Computed values

Sc4AgAl3 (Pmmm) / r2SCAN meta-GGA / nearest-neighbour bond length d(Sc–Al) 2.93 Å / nearest-neighbour bond length d(Sc–Ag) 2.94 Å